First-principles data

Calculations on Zr$_3$Ge (space group P4$_2$/n) (face: (1 1 0)) with r2SCAN meta-GGA yield a share of the equilibrium shape on {110} of 19 %.